Calculations on an O atom (bonded to 2 Ga at 1.86 to 1.98 Å and 1 In at 2.22 Å; 2.5 Å from the defect's centre; 2.4 Å into the amorphous InGa3Zn2O8 from the interface) at an O vacancy (charge +2; 2.5 Å into the amorphous InGa3Zn2O8 from the interface) in a stack of a-HfO2/a-InGa3Zn2O8 stack with HSE06 ΔSCF (remark: atoms' shifts narrowly missed their lab check; one small model of the interface; includes a wider rearrangement of the stack) yield an O 1s core-level shift with respect to the mean binding energy in the interior of a-InGa3Zn2O8 without the defect of 0.08 eV.